First-principles data

An O atom (neighbours In at 2.05 Å (which has 5 O), In at 2.11 Å (4 O), In at 2.12 Å (6 O); 3.26 Å from the defect) at an O vacancy (charge +1; the missing O was bonded to 3 In and 1 Ga; nearest metals In at 1.8 Å, Ga at 2.0 Å, In at 2.5 Å, In at 2.6 Å and Zn at 3.2 Å) in low-density a-InGaZnO₄ model with ρ = 5.53 g·cm⁻³ was studied in LAK on r²SCAN geometries (remark: not checked against measurements; a learned potential made the glass; this form is never the stable one in HSE06), where its ¹⁷O isotropic hyperfine coupling constant equals -38.5 MHz, its smallest-magnitude principal component of the oxygen-17 hyperfine interaction equals -27.8 MHz, its ¹⁷O HFC tensor principal value of intermediate magnitude equals -28.2 MHz and its principal ¹⁷O HFCC (largest in magnitude) equals -59.3 MHz.
Within transition-state theory on optB88-vdW//r²SCAN+rVV10, the reaction O-[C3H9Si]* + Hf(MeCp)2Me(OMe) → O-Hf(MeCp)2(OMe)* + [C3H9Si]Me (Hf(MeCp)2Me(OMe) = methoxo(methyl)bis(methylcyclopentadienyl)hafnium) at a full inhibitor layer of (dimethylamino)trimethylsilane (bound by SiMe3(NMe2) + H* → SiC3H9* + C2H7N; 2.8 per nm²), less one molecule per cell, on amorphous SiO₂ with 4.1 OH/nm² (at a gas pressure of 10 Pa, in a 1.45 nm² simulation cell) (remark: not checked against measurements; an unconfirmed saddle; one patch of a glass that a learned potential made; the slab has a lower form; with estimated vibrations) is found to have a log10(k/s⁻¹) from the adsorbed state at 250 °C of -12.1.